First-principles data

When TiNb$_{5}$C$_{6}$(131) (C2/m) is calculated with the study of adsorption in HSE06 (starting from r²SCAN's structures), the adsorption energy of O by HSE06 is 0.265 eV. When the (10-17) surface of Pb4SnTe5 (R-3m) is calculated with the study of adsorption in HSE06 (starting from r²SCAN+rVV10's structures), the adsorption energy of O by HSE06 is 1.76 eV, the adsorption energy of S by HSE06 is 0.54 eV and the adsorption energy of O less that of S by HSE06 is 1.22 eV. We ran the study of adsorption in HSE06 (starting from r²SCAN's structures) on zinc-blende gallium(III) phosphide(110) (F$\bar{4}$3m) and found that its adsorption energy of O by HSE06 is 1.01 eV, its adsorption energy of S by HSE06 is 0.07 eV and its adsorption energy of O less that of S by HSE06 is 0.94 eV. When the (211) surface of Nb3Te (Pm-3n) is calculated with the study of adsorption in HSE06 (starting from r²SCAN's structures), the adsorption energy of O by HSE06 is -2.164 eV. When the (110) surface plane of clausthalite (lead(II) selenide) is calculated with the study of adsorption in HSE06 (starting from r²SCAN+rVV10's structures), the adsorption energy of O by HSE06 is 2.25 eV, the adsorption energy of S by HSE06 is 1.03 eV and the adsorption energy of O less that of S by HSE06 is 1.22 eV. When scandium sesquitelluride(010) (Fddd) is calculated with the study of adsorption in HSE06 (starting from r²SCAN+rVV10's structures), the adsorption energy of O by HSE06 is 0.61 eV, the adsorption energy of S by HSE06 is -0.25 eV and the adsorption energy of O less that of S by HSE06 is 0.857 eV. When ordered W$_{0.25}$Mo$_{0.75}$(110) (Fm$\bar{3}$m) is calculated with the study of adsorption in HSE06 (starting from r²SCAN's structures), the adsorption energy of O by HSE06 is -1.797 eV. We ran the study of adsorption in HSE06 (starting from r²SCAN+rVV10's structures) on AgCdAlTe$_{3}$(011) (C222$_{1}$) and found that its adsorption energy of O by HSE06 is 0.95 eV, its adsorption energy of S by HSE06 is 0.23 eV and its adsorption energy of O less that of S by HSE06 is 0.715 eV. When Ca$_{2}$Pt$_{8}$P(0001) (P$\bar{6}$m2) is calculated with the study of adsorption in HSE06 (starting from r²SCAN's structures), the adsorption energy of O by HSE06 is -0.07 eV, the adsorption energy of OH by HSE06 is -0.17 eV and the adsorption energy of O less that of OH by HSE06 is 0.10 eV. When ordered GaSb$_{0.75}$As$_{0.25}$(102) (I$\bar{4}$2m) is calculated with the study of adsorption in HSE06 (starting from r²SCAN+rVV10's structures), the adsorption energy of O by HSE06 is 0.85 eV, the adsorption energy of S by HSE06 is -0.10 eV and the adsorption energy of O less that of S by HSE06 is 0.96 eV. When the (100) surface of Sc3TaRu4 (I4/mmm) is calculated with the study of adsorption in HSE06 (starting from r²SCAN's structures), the adsorption energy of O by HSE06 is -2.137 eV. When B3 magnesium sulphide(110) is calculated with the study of adsorption in HSE06 (starting from r²SCAN's structures), the adsorption energy of O by HSE06 is 1.59 eV, the adsorption energy of S by HSE06 is 0.79 eV and the adsorption energy of O less that of S by HSE06 is 0.80 eV.